Q: What does HISS give for O at an interstitial site in amorphous InGaZnO4 formed by cooling at 270 K/ps (peroxide dumbbell when relaxed at charge 0, O–Zn 1.94/1.98 Å at one end, O–Zn 1.93 Å and O–In 2.15 Å at the other) (remark: a learned potential made the glass; not checked against measurements, and a related check on crystals missed; one site in one model)?
A: The (0/2-) defect level below the bottom of the conduction band is 1.05 eV and the (0/2-) defect level above the top of the valence band is 2.20 eV.